Simulation summary

| Crystal | Symmetry | System | Theory | Volume [Å³ per atom] |
|---|---|---|---|---|
| B8 BeTe | - | - | GFN1-xTB (tight binding) | 17.8 |
| TiZrN2 | P-6m2, hexagonal | - | GGA-PBEsol | 10.6 |
| zinc-blende SiGe | - | - | MACE-MPA-0 (machine-learned potential) | 21.7 |
| C15 Be2Ti | - | under 9 GPa pressure | SevenNet-l3i5 (machine-learned potential) | 10.1 |
| MgScAlO4 | R3m, rhombohedral | - | GGA-PBEsol | 10.8 |
| Y8NiIn3 | P6_3mc, hexagonal | - | GGA-PBE | 27.6 |
| Sr3HfTiO7 | I4mm | - | r²SCAN | 13.8 |
| CSi2 | I-4m2, tetragonal | - | GGA-PBEsol | 12.9 |